| Crystal | System | Method | Remark | Result |
|---|---|---|---|---|
| a-InZnO (In:Zn = 2:1) | O atom (bonded to 4 In at 2.17 to 2.26 Å), non-defective cell, melt-quench realization 4 | r²SCAN | such values missed their lab check; a learned potential made the glass; the sign means little, as η is near 1 | C_Q(¹⁷O) 1.58 MHz; EFG asymmetry parameter η 0.97 |
| a-InGaO (In:Ga = 1:2) | O atom (bonded to 1 In and 2 Ga; 3.00 Å from the defect) at interstitial H (charge -1; as a hydroxyl; nearest metals Ga at 2.5 Å, In at 2.7 Å, Ga at 2.8 Å, Ga at 3.0 Å and In at 3.1 Å) | r²SCAN | such values missed their lab check; a learned potential made the glass; metals trap two of the electrons, and in HSE06 such forms are almost never as stable as charge +1 | C_Q(¹⁷O) 5.26 MHz; EFG asymmetry parameter η 0.44 |
| a-GaZnO (Ga:Zn = 2:1) | O atom (bonded to 3 Ga at 1.85 to 1.89 Å), non-defective cell, melt-quench realization 5 | HSE06 on r2SCAN geometries | such values missed their lab check; a learned potential made the glass | C_Q(¹⁷O) 6.48 MHz |
| a-InGaO (In:Ga = 1:1) | O atom (bonded to 1 In and 2 Ga at 1.82 to 2.08 Å), non-defective cell, melt-quench realization 8 | r²SCAN | such values missed their lab check; a learned potential made the glass | C_Q(¹⁷O) 5.00 MHz; EFG asymmetry parameter η 0.32 |
| amorphous In-Ga-Zn oxide (In:Ga:Zn = 2:1:2) | O atom (bonded to 1 In, 1 Ga and 2 Zn; 3.70 Å from the defect) at an O vacancy (charge +2; the missing O was bonded to 2 In and 1 Zn; nearest metals In at 2.2 Å, In at 2.3 Å, Zn at 2.5 Å, Zn at 2.9 Å and Ga at 3.5 Å) | HSE06 on r2SCAN geometries | such values missed their lab check; a learned potential made the glass | C_Q(¹⁷O) -1.21 MHz |
| amorphous In-Ga-Zn oxide (In:Ga:Zn = 2:3:1) | O atom (bonded to 1 Ga and 3 Zn at 1.89 to 2.11 Å), defect-free, quenched sample 6 | r²SCAN | such values missed their lab check; a learned potential made the glass | C_Q(¹⁷O) 2.67 MHz; EFG asymmetry parameter η 0.55 |
| amorphous In2O3 | O atom (bonded to 3 In; 1.78 Å from the defect) at interstitial H (charge +1; as a hydroxyl; nearest metals In at 2.4 Å, In at 2.7 Å, In at 2.8 Å, In at 2.9 Å and In at 3.7 Å) | LAK on r2SCAN geometries | such values missed their lab check; a learned potential made the glass; the sign means little, as η is near 1 | C_Q(¹⁷O) 3.16 MHz |
| amorphous In-Ga-Zn oxide (In:Ga:Zn = 1:4:1) | O atom (bonded to 1 In, 2 Ga and 1 Zn; 3.74 Å from the defect) at an O vacancy holding one H (charge -1; as H on metal; the missing O was bonded to 1 In, 1 Ga and 1 Zn; nearest metals Zn at 2.2 Å, Ga at 2.2 Å, In at 2.5 Å, Ga at 2.8 Å and Zn at 3.1 Å) | LAK on r2SCAN geometries | such values missed their lab check; a learned potential made the glass; it may ionize in a larger cell; metals trap two of the electrons, and in HSE06 such forms are almost never as stable as charge +1 | C_Q(¹⁷O) 3.03 MHz |
| amorphous Ga-Zn oxide (Ga:Zn = 5:1) | O atom (bonded to 3 Ga; 2.82 Å from the defect) at interstitial H (charge -1; as a hydroxyl; nearest metals Ga at 2.3 Å, Ga at 2.5 Å, Ga at 2.6 Å, Zn at 2.7 Å and Ga at 2.9 Å) | LAK on r2SCAN geometries | such values missed their lab check; a learned potential made the glass; metals trap two of the electrons | C_Q(¹⁷O) 4.39 MHz |
| underdense amorphous InGaZnO₄ of density 4.75 g/cm³ | O atom (bonded to 1 In, 1 Ga and 1 Zn; 3.28 Å from the defect) at an O vacancy (charge +2; the missing O was bonded to 2 Ga and 2 Zn; nearest metals Ga at 1.7 Å, Zn at 2.1 Å, Ga at 2.5 Å, Zn at 2.7 Å and Ga at 3.1 Å) | r²SCAN | such values missed their lab check; a learned potential made the glass; includes a lasting rearrangement of the glass | C_Q(¹⁷O) 4.69 MHz; EFG asymmetry parameter η 0.76 |
| a-InGaO (In:Ga = 2:1) | O atom (bonded to 1 In and 2 Ga; 3.56 Å from the defect) at interstitial H (charge +1; as a hydroxyl; nearest metals In at 2.5 Å, In at 2.6 Å, In at 2.7 Å, In at 2.7 Å and Ga at 3.2 Å) | LAK on r2SCAN geometries | such values missed their lab check; a learned potential made the glass | C_Q(¹⁷O) 4.84 MHz |
| amorphous In-Ga oxide (In:Ga = 1:5) | O atom (bonded to 3 Ga; 1.46 Å from the defect) at an O vacancy (charge +2; the missing O was bonded to 3 Ga; nearest metals Ga at 1.7 Å, Ga at 2.1 Å, Ga at 2.2 Å, Ga at 2.5 Å and Ga at 3.3 Å) | HSE06 on r2SCAN geometries | such values missed their lab check; a learned potential made the glass | C_Q(¹⁷O) 5.92 MHz |
| amorphous phase of In-Ga-Zn-O with 3:2:1 cation stoichiometry | O atom (bonded to 3 In and 1 Ga at 1.83 to 2.57 Å), non-defective cell, melt-quench realization 8 | HSE06 on r2SCAN geometries | such values missed their lab check; a learned potential made the glass; the sign means little, as η is near 1 | C_Q(¹⁷O) 2.08 MHz |
| amorphous In-Zn oxide (In:Zn = 1:2) | O atom (bonded to 4 Zn; 3.51 Å from the defect) at an O vacancy holding one H (charge +1; as H on metal; the missing O was bonded to 3 Zn; nearest metals Zn at 1.7 Å, Zn at 1.8 Å, Zn at 2.7 Å, Zn at 2.9 Å and Zn at 3.2 Å) | r²SCAN | such values missed their lab check; a learned potential made the glass | C_Q(¹⁷O) 2.27 MHz; EFG asymmetry parameter η 0.82 |
| amorphous phase of In-Ga-Zn-O with 4:1:1 cation stoichiometry | O atom (bonded to 3 In; 3.79 Å from the defect) at an O vacancy holding one H (charge +1; as H on metal; the missing O was bonded to 3 In; nearest metals In at 2.1 Å, In at 2.2 Å, In at 2.9 Å, In at 3.7 Å and In at 3.7 Å) | r²SCAN | such values missed their lab check; a learned potential made the glass | C_Q(¹⁷O) 5.44 MHz; EFG asymmetry parameter η 0.31 |
| amorphous phase of In-Ga-Zn-O with 1:3:2 cation stoichiometry | O atom (bonded to 1 In and 2 Ga at 1.87 to 2.18 Å), non-defective cell, melt-quench realization 8 | HSE06 on r2SCAN geometries | such values missed their lab check; a learned potential made the glass | C_Q(¹⁷O) 4.30 MHz |